Simulation summary

LDA run on ScGe2SbTe5 (P3m1) finished: V/N = 27.2 Å^3/atom
PBE run on TiMo (Cmmm) finished: lattice parameter a = 3.176 Å, b-axis length = 4.673 Å, c-axis lattice parameter = 4.301 Å, calculated density = 7.481 g/cm³, average nearest-neighbor distance ⟨d_NN⟩ = 2.674 Å
PBEsol run on strontium aluminum tantalate (P4/mmm), constrained to the Ba2AlTaO6 lattice finished: average nearest-neighbor distance ⟨d_NN⟩ = 2.119 Å, mean Sr-site bond distance (CN = 12) = 2.831 Å
PET-OMAD-S+D3(BJ) (machine-learned potential) run on ordered SnS1.75Se0.25 (R3m), -1% [0001] uniaxial strain finished: V/N = 21.9 Å^3/atom
PBEsol run on VSnS4 (Cmmm), 3 GPa finished: distance from vanadium to the furthest atom in its first coordination sphere = 2.338 Å, (V − V_0)/V_0 = -3.137 %
PBEsol run on beta-HfMo2O8 (C2/c), -1% biaxial strain in the (001) plane finished: elastic strain energy = 1.959 meV/atom, average in-plane stress (σ_xx + σ_yy)/2 (tensile > 0) = -2.197 GPa
revPBE run on rock-salt gallium phosphide (Fm-3m) finished: density of states within about 0.2 eV of the Fermi energy = 0.531 states/eV per atom, Fermi-surface average of v_F = 8.078 10⁵ m/s
PBEsol run on Nb4CN3 (Pmm2) finished: calculated density = 8.201 g/cm³, average nearest-neighbor distance ⟨d_NN⟩ = 2.214 Å
PET-OMat-S (machine-learned potential) run on CrTiNbN3 (P3m1) finished: heat of formation = -1.06 eV per atom
r2SCAN run on ordered Hf0.5Zr0.5N (P4/mmm), under biaxial strain of +0.8% in the (001) plane (remark: without LO-TO splitting) finished: highest phonon wavenumber at q = 0 (without LO–TO splitting) = 524 cm⁻¹
PET-OMat-S (machine-learned potential) run on Cu3Al (Pmmn), +0.5% biaxial strain in the (010) plane finished: elastic strain energy = 0.375 meV/atom, average in-plane stress (σ_xx + σ_yy)/2 (tensile > 0) = 1.008 GPa
vdW-DF-cx run on Fe2PCl, freestanding sheet finished: net magnetization = 1.11 μB/atom
HSE06 run on ordered Ta0.5Nb0.5As (Pm) finished: calculated energy band gap = 0.00 eV
PBEsol run on Heusler MnNi2Ge, +1.5% [001] uniaxial strain finished: V/N = 11.7 Å^3/atom
PBEsol run on Zn2SSe (P-4m2), +3% biaxial strain in the (001) plane finished: calculated energy band gap = 1.37 eV
WC run on NaCl-type lanthanum monosulfide, 1.5 GPa finished: density of states within about 0.2 eV of the Fermi energy = 0.538 states/eV per atom, Fermi-surface average of v_F = 7.305 10⁵ m/s